First-principles data

When KCuP₂S₆ (P1, no. 1) is calculated with r²SCAN, the mean atomic volume is 22.3 A^3/atom.